## CoIr3 (space group P4/mmm)
r2SCAN results
states at Fermi level with spin-orbit coupling: 0.86 per eV per atom
cohesive energy with spin-orbit coupling: 5.93 eV/atom

## Sr2CoO4 (space group P21/c)
HSE06 results
theoretical least direct gap: 3.03 eV

## Ti2Rh9Cu (space group P4/mmm)
r2SCAN results
colour CIELAB (L*): 86
colour CIELAB (a*): 1
colour CIELAB (b*): 0.00
colour CIELAB (C*): 1

## Sc2Cr4Ni3C3 (space group C2/c)
r2SCAN results
resistivity times mean free path along worst axis: 39.9 ×10⁻¹⁶ Ω m²
spin polarisation of current: -28 %

## Ba2Ir2Zn3Ga (space group Cm)
r2SCAN results
volume: 23.0 Å³ per atom

## Hf5TiC6 (space group C2/m)
r2SCAN results
interband ε2 (3 eV): 11
interband ε2 (5 eV): 8.4

## Mn (space group I4/mmm)
r2SCAN results
net moment: 0.00 μB per atom

## Fr2VSeS2 (space group C2/m)
r2SCAN+rVV10 results
volume: 35.5 Å³ per atom

## Ba2Ir2Sn (space group C2/c)
r2SCAN results
plasma frequency: 1.15 eV
rms Fermi velocity: 2.81 ×10⁵ m/s
resistivity times mean free path: 122 ×10⁻¹⁶ Ω m²
lowest plasma frequency: 0.69 eV
highest plasma frequency: 1.57 eV
resistivity times mean free path along best axis: 73.9 ×10⁻¹⁶ Ω m²

## La4MgZn3 (space group Pmmm)
r2SCAN results
unscreened plasma energy of free electrons: 3.70 eV
least unscreened plasma energy over polarisations: 3.53 eV
lowest plasmon: 11.43 eV
plasmonic quality −ε1/ε2 at 633 nm: 0.18
sunlight absorbed by an opaque piece: 38 %
daylight through a 10 nm film: 22 %

## C16H12CdN6O4 (space group C2/c)
r2SCAN+rVV10 results
mean Bader basin volume (Cd): 15.0 Å³
mean Bader basin volume (C): 8.8 Å³
mean Bader basin volume (O): 15.9 Å³
mean Bader basin volume (N): 14.4 Å³
mean Bader basin volume (H): 5.8 Å³

## Hf4Ni15Ga (space group P4/mmm)
r2SCAN results
electrons per atom (filled shells, Ga 4p): 2.5
band centre from the Fermi level (filled shells, Ga 4p): -4.27 eV

## LiSH (space group Ama2)
r2SCAN shifted to the HSE06 gap results
onset of direct absorption at 1 per μm: 4.85 eV
theoretical onset above band gap: 0.19 eV
onset of direct absorption at 10 per μm: 6.54 eV
direct absorption at 589 nm: 0.00 per μm
efficiency of an ideal solar cell 0.5 μm thick by direct absorption: 0.0 %

## Mn2Al9 (space group P21/c)
r2SCAN results
elastic constant (C44): 56.4 GPa
elastic constant (C55): 42.0 GPa
elastic constant (C66): 45.6 GPa
elastic constant (C15): 4.9 GPa
elastic constant (C25): -11.0 GPa
elastic constant (C35): 4.7 GPa

## DyNi4Au (space group F-43m)
r2SCAN results
unscreened plasma energy of free electrons: 3.25 eV
lowest plasmon: 10.56 eV
plasmonic quality −ε1/ε2 at 633 nm: 0.39
sunlight absorbed by an opaque piece: 37 %
daylight through a 10 nm film: 22 %
mean interband ε2 from 800 to 2500 nm: 47

## Pd5PtZn4 (space group P4/mmm)
r2SCAN results
interband ε2 (3 eV): 10
interband ε2 (5 eV): 6.0

## Ir2PdAl3 (space group P4/mmm)
r2SCAN results
volume: 13.7 Å³ per atom

## Cd2FeNpO6 (space group P-1)
r2SCAN+U results
volume: 12.9 Å³ per atom

## Ba5SnS6 (space group C2/m)
r2SCAN+SOC results
valence spin splitting: 0.00 meV
valence spin splitting coefficient α: 0.00 eV Å
conduction spin splitting: 0.00 meV
conduction spin splitting coefficient α: 0.00 eV Å

## Pt3IrS8 (space group R-3m)
r2SCAN+rVV10 results
states at the Fermi level per eV per atom of its element (Pt 5d): 0.12
states at the Fermi level per eV per atom of its element (Ir 5d): 1.06
states at the Fermi level per eV per atom of its element (S 3p): 0.44

## ZrSeCl (space group Pmmn)
r2SCAN+rVV10 results
mean Bader charge (Zr): 1.89 e
mean Bader charge (Se): -1.19 e
mean Bader charge (Cl): -0.70 e

## Mg2AgGa3 (space group Fmmm)
r2SCAN results
nearest neighbours (Ga–Ga): 2.52 Å
nearest neighbours (Ag–Ga): 2.58 Å
nearest neighbours (Mg–Ga): 2.99 Å
nearest neighbours (Mg–Ag): 3.01 Å

## CaBiO2At (space group I4mm)
r2SCAN+SOC results
valence spin splitting: 0.00 meV
conduction spin splitting: 250 meV
conduction spin splitting coefficient α: 2.1 eV Å

## Ce3Co11B4 (space group P6/mmm)
r2SCAN results
nearest neighbours (Co–B): 2.03 Å
nearest neighbours (Co–Co): 2.44 Å
nearest neighbours (Ce–Co): 2.86 Å